DFT results

| compound | method | N-H bond length within the adsorbate [Å] |
|---|---|---|
| HfH(NH2) adsorbed on Hf/N-terminated HfN(100) | rev-vdW-DF2 | 1.03 |